Crystal & System & Theory & Remark & Spin-up minus spin-down electron count in the atom's Voronoi cell [electrons] \\
\hline
4H-silicon carbide & ($\mathrm{B_{Si}}$–$\mathrm{F_{i}}$) defect complex, 4H polytype, charge -1, spin 1/2, on the quasi-cubic site of Si, about C1 symmetry, nucleus: F with 1 B at 1.39 Å, part of the defect, 1.9 Å from the atom with the most spin & r2SCAN on HSE06 geometries & this charge is never the stable one & 0.077 \\